Calculated properties

reduced-density amorphous InGaZnO4 (ρ = 5.53 g cm⁻³), Zn atom (bonded to 4 O; 3.82 Å from the defect) at an O vacancy (charge +2; the missing O was bonded to 2 In and 1 Ga; nearest metals In at 2.2 Å, Ga at 2.3 Å, In at 2.4 Å, In at 3.3 Å and Ga at 3.6 Å)
functional: r2SCAN
remark: such values missed their lab check; a learned potential made the glass
⁶⁷Zn quadrupolar coupling constant C_Q: 20.7 MHz
EFG asymmetry parameter η: 0.61

a 6-atom Ta cluster on α-cristobalite SiO2(101) with 4.9 F per nm², lowest form found, unreacted with the surface
functional: PBEsol
remark: the same calculation in r2SCAN+rVV10 missed its lab check; rests on an intact structure that is metastable against reacting with the surface
per-atom dissociation energy of the supported cluster into isolated adatoms: 5.75 eV
detachment energy of one atom to an isolated adatom: 6.92 eV
E/atom above the bulk metal: 3.09 eV
binding energy per atom relative to free atoms (positive = bound): 5.85 eV
binding energy relative to separate adsorbed clusters of 4 and 2 atoms (positive if bound): 7.15 eV
binding energy relative to separate adsorbed clusters of 3 and 3 atoms (positive if bound): 7.31 eV

HNMe2 adsorbed on Si(100)-(2×1), with one F on each dimer atom, coverage 0.85 per nm², intact
functional: r2SCAN+rVV10
min. d(N–Si), adsorbate N to surface Si: 2.06 Å
largest change in C–N bond distance upon adsorption: 0.034 Å
largest change in C–H bond distance upon adsorption: -0.015 Å

single Ru-for-Si substitution 3.0 Å under the mixed Co–Si termination of CoSi(100)
functional: rev-vdW-DF2
remark: this method missed its lab check on pure metals; the clean slab may be magnetic
ΔE_sub (Ru from Ru(s), Si to Si(s)): 2.61 eV

the reaction H2O* → OH* + H* on Ru(0001) precovered with 1.3 PhEt per nm², 1.59 nm² cell, PhEt: ethylbenzene
functional: RPBE//rev-vdW-DF2
remark: the clean surface's cell may differ in width
transition-state energy relative to that on the clean surface, both referenced to the gas phase: -0.09 eV

amorphous HfO2 with 6.7 OH per nm², reaction C4H9S* + H* → BuSH at a full inhibitor layer of butanethiol (bound by BuSH + OH* → C4H9S* + H2O; 3.3 per nm²), 1.19 nm² cell
functional: transition-state theory on optB88-vdW//r2SCAN+rVV10
remark: r2SCAN+rVV10 missed its lab check on layers' densities and losses; one patch of a glass that a learned potential made
log10 of the site-normalized net reaction rate in s⁻¹ at 150 °C, with competing channels neglected: -8.8
log10 of the site-normalized net reaction rate in s⁻¹ at 250 °C, with competing channels neglected: -3.7
log10 of the site-normalized net reaction rate in s⁻¹ at 350 °C, with competing channels neglected: -0.2
log10 of the site-normalized net reaction rate in s⁻¹ at 450 °C, with competing channels neglected: 2.2

isolated Cu adatom on Co(0001) with 25% Sn in the top layer
functional: transition-state theory on RPBE
remark: not checked against measurements; the added element's arrangement is assumed
single-path hopping rate in the most favorable direction at 25 °C: 360000 s⁻¹
single-path hopping rate in the most favorable direction at 100 °C: 8.3e+06 s⁻¹
single-path hopping rate in the most favorable direction at 250 °C: 2.9e+08 s⁻¹
single-path hopping rate in the most favorable direction at 400 °C: 2.1e+09 s⁻¹

fluorinated wurtzite ZnO(0001), with 5.6 bridging F per nm², after replacing 5.5 O per nm² by 2 F each, 1.08 nm² cell
functional: r2SCAN+rVV10
remark: the polar slab has an unscreened field
energy of the highest occupied electronic state in the slab's upper half, with the vacuum level at zero: -7.83 eV
E_CBM − E_vac for the slab's top half: -6.04 eV

AlHF(ads) on RuAl(100) with Al termination
functional: rev-vdW-DF2
shortest adsorbate-surface Al-Al bond length: 2.71 Å
minimum bond length from adsorbed-species aluminum to surface ruthenium: 3.07 Å
minimum bond length from adsorbed-species fluorine to surface aluminum: 1.86 Å
minimum bond length from adsorbed-species hydrogen to surface aluminum: 1.76 Å
intra-adsorbate Al–F bond length: 1.90 Å
intra-adsorbate Al–H bond length: 1.75 Å

CH2C on the Al/Ir-terminated (110) surface of IrAl
functional: rev-vdW-DF2
minimum bond length from adsorbed-species carbon to surface iridium: 2.06 Å
minimum bond length from adsorbed-species carbon to surface aluminum: 2.11 Å
length of the C–C bond in the adsorbed state: 1.36 Å
intra-adsorbate C–H bond length: 1.10 Å

Mo(110) (clean surface), reaction Ru(tmm)(CO)3 → Ru(tmm)(CO)2* + CO* (Ru(tmm)(CO)3 = tricarbonyl(trimethylenemethane)ruthenium) at a full inhibitor layer of acetic acid (bound by AcOH → C2H3O* + O* + ½ H2; 3.9 per nm²), 1.54 nm² cell
functional: optB88-vdW//r2SCAN+rVV10
remark: not checked against measurements; from a constrained structure, not a true saddle
ΔE‡ relative to the separated reactants: 0.56 eV
activation barrier from the adsorbed state: 1.18 eV
ΔE_TS, inhibited minus uninhibited surface, each at its best site: 5.05 eV

SiF2CH3 adsorbed on Si-terminated NbSi2(10-12)
functional: RPBE//rev-vdW-DF2
remark: the same calculation in rev-vdW-DF2 missed its lab check
formation energy w.r.t. CH4(g) + SiH4(g) + HF(g) + H2(g): -2.06 eV

amorphous oxide of In and Zn in the atomic ratio 1:5, 12 O atoms (those within 4 Å of the defect) at an O vacancy holding one H (charge +1; as H on metal; the missing O was bonded to 4 Zn; nearest metals Zn at 2.0 Å, Zn at 2.1 Å, Zn at 2.2 Å, Zn at 2.6 Å and Zn at 3.6 Å)
functional: r2SCAN
remark: not checked against measurements; a learned potential made the glass; includes a lasting rearrangement of the glass; without the cell's charged background, about 0.2 eV higher per unit of positive charge
average defect-induced change in the initial-state O 1s binding energy of the same atoms: 0.12 eV

gaseous TiCl4(OH2)
functional: PBE0-D3(BJ)
dipole moment of the molecule, μ: 3.70 D
HOMO eigenvalue: -8.98 eV
calculated frontier orbital energy gap: 5.43 eV
zero-point vibrational energy (ZPVE): 81.0 kJ/mol
standard-state entropy at 298 K: 418 J/(mol K)
wavenumber of the strongest IR-active mode in the harmonic approximation: 429 cm-1

Ir [Fm-3m], in shear on (001) along [110], other stresses relaxed
functional: r2SCAN
remark: past the first instability in r2SCAN
change in volume when sheared to 10.5% strain: 1.2 %
change in volume when sheared to 14% strain: 2.0 %
change in volume when sheared to 17.5% strain: 3.0 %
change in volume when sheared to 21% strain: 4.0 %

W(110) slab with a single O-for-W substitution at 4.4 Å depth, O relaxes off the site
functional: BEEF-vdW on rescaled rev-vdW-DF2 geometries
remark: the same calculation in rev-vdW-DF2 missed its lab check on pure metals
substitution energy ΔE_sub (O reservoir: H2O gas minus H2, W reservoir: solid W): 3.47 eV

ZrSiO4 [I41/amd], Y on Zr's site, in its lowest form at each charge
functional: HSE06
remark: the supercell may bias an open shell's anisotropy; not checked against measurements
linear strain dependence of the formation energy under in-plane biaxial tension on (001), defect charge +1, Fermi level pinned at the valence band edge: -150 meV/%
dE_f/dε for uniaxial stress ∥ [100] (ε > 0 in tension, q = +1, E_F = E_VBM, min. over orientations): -77 meV/%
strain coefficient of the formation energy (tension positive) for uniaxial loading along [100] with free lateral relaxation, most positive over orientations, charge +1, Fermi level at E_V: -67 meV/%